Calculated properties

HgZn₂CdSSe₃ [#8]; DFT (PBEsol) (remark: without LO-TO splitting); highest Γ-point phonon frequency 270 cm-1
Mg₂HgSeTe₂ [#8]; r2SCAN meta-GGA (remark: without LO-TO splitting); highest Γ-point phonon frequency 277 cm-1
Al2GeSe [I-42d], +3% biaxial strain in the (001) plane, other dimensions held; r2SCAN meta-GGA (remark: without LO-TO splitting); highest Γ-point phonon frequency 371 cm-1
Sn₂AsTe [#166]; DFT-LDA (remark: without LO-TO splitting); highest Γ-point phonon frequency 140 cm-1
potassium rhodium fluoride KRhF₆ [#148], pressure: 15 GPa; HSE06 hybrid DFT (remark: without LO-TO splitting); highest Γ-point phonon frequency 703 cm-1
AlBN2 [R3m], at 20 GPa; DFT (PBEsol) (remark: without LO-TO splitting); highest Γ-point phonon frequency 1220 cm-1
Y-Cu-Ag compound Y₂CuAg [#38]; HSE06 hybrid DFT (remark: without LO-TO splitting); highest Γ-point phonon frequency 161 cm-1
Hg4SSe2Te [P3m1]; PET-OMat-S (machine-learned potential) (remark: without LO-TO splitting); highest Γ-point phonon frequency 231 cm-1